Compound  Space group  Case  Method  on-site magnetic moment of the solute [Bohr magnetons]  Change in total magnetic moment due to the defect [Bohr magnetons]
hcp cobalt  -  W–vacancy pair ($\mathrm{W_{Co}}$–$\mathrm{V_{Co}}$), in the lowest-energy configuration along its migration path  RPBE  -0.6  -5.5
bcc Fe  Im-3m  Pd on Fe's site  RPBE  0.5  1.2